DFT results

Compound & Symmetry & System & Method & Remark & Result \\
\hline
Ti$_{2}$TaNbCo$_{12}$ & P4/mmm & manganese replacing titanium (Mn$_{Ti}$), 1 in every 4 substituted & DFT (PBEsol) & - & a 7.099 Å; cell parameter along the c axis 3.538 Å; average distance from the dopant site to its 12 nearest neighbors 2.430 Å; relative change in volume per atom -1.040 % \\
In$_{5}$AlAs$_{3}$Sb$_{3}$ & Amm2 & (110) face, film 8.2 angstroms in thickness & DFT-LDA & doubtful: it includes the strain energy of another functional's geometry & γ$_{surf}$ 0.5 J/m^2 \\
LaFeAl2O6 & R3 & neutral Al vacancy (site 2 of 2), 40-atom cell & PBEsol+DMFT & not the ground state & highest long-lived on-site d-electron moment in the paramagnetic (PM) phase 4.694 μB; maximum equal-time d-shell moment 4.721 μB \\
Au$_{6}$Zn$_{8}$Ga & R$\bar{3}$ & (10$\bar{1}$1) face, film 11.9 angstroms in thickness & DFT-LDA & doubtful: the cells may differ in a second way, such as a distortion that only some of them made, so their differences needn't come from the stated change & near-Fermi-level density of states (DOS, window half-width ≈ 0.2 eV) 0.284 states/eV per atom \\
MgNi$_{3}$ & P6$_{3}$/mmc & (0001) face, film 8.2 angstroms in thickness & HSE06 hybrid DFT & - & near-Fermi-level density of states (DOS, window half-width ≈ 0.2 eV) 0.263 states/eV per atom; spin polarization near the Fermi level -7.35 %; largest atomic spin magnetic moment 0.997 μB \\
MnO$_{2}$ & Fd$\bar{3}$m & (001) face, film 6.0 angstroms in thickness & DFT (PBEsol) & not the ground state & largest atomic spin magnetic moment 2.552 μB \\
CdZnSSe & P3m1 & - & HSE06 hybrid DFT & - & a 4.081 Å; cell parameter along the c axis 26.95 Å \\
NpSe$_{3}$ & P2$_{1}$/m & isolated sheet, layer count 1 & PBEsol+D4 & - & vacuum work function 5.4 eV \\
Sn$_{2}$Pt$_{2}$S$_{5}$Se$_{3}$ & P3m1 & neutral sulfur monovacancy (V$_{S}$) (site 1 of 5), periodic cell with 36 atoms & HSE06+D3 & - & mean radial shift ⟨Δr⟩ of the defect's first neighbours (negative if inward) 0.048 Å; largest displacement of a host atom 0.708 Å \\
SnAs & I4mm & (100) face, film 5.9 angstroms in thickness & WC & - & near-Fermi-level density of states (DOS, window half-width ≈ 0.2 eV) 0.660 states/eV per atom \\
CdZn$_{3}$S$_{4}$ & P$\bar{4}$m2 & antimony replacing zinc (Sb$_{Zn}$) (site 1 of 2), 1 in every 12 substituted & r2SCAN meta-GGA & - & a 3.906 Å; cell parameter along the c axis 11.34 Å; average distance from the dopant site to its 4 nearest neighbors 2.730 Å; relative change in volume per atom 3.421 % \\
Mg3MnO4 & I4/mmm & (100) surface, 10.6 Å film & r2SCAN+rVV10 & not the ground state; doubtful: it includes the strain energy of another functional's geometry & γ$_{surf}$ 1.1 J/m^2 \\
Cd$_{2}$Zn$_{2}$S$_{3}$Se & Amm2 & neutral zinc monovacancy (V$_{Zn}$), vs. pure elements, 32 atoms/cell & DFT (PBEsol) & - & defect formation energy 3.7 eV \\
InGa$_{7}$Te$_{2}$Se$_{6}$ & P1 & neutral gallium monovacancy (V$_{Ga}$) (site 1 of 7), vs. pure elements, 32 atoms/cell & HSE06+D3(BJ) & doubtful: it includes the strain energy of another functional's geometry & defect formation energy 3.2 eV \\
W & Pm$\bar{3}$n & substitutional zirconium (Zr$_{W}$) (12-fold site), 1 in every 32 substituted & HSE06 hybrid DFT & - & near-Fermi-level density of states (DOS, window half-width ≈ 0.4 eV) 0.363 states/eV per atom \\
NbW$_{2}$Mo$_{2}$S$_{10}$ & Cm & isolated sheet, layer count 1 & HSE06+D3(BJ) & - & vacuum work function 6.1 eV \\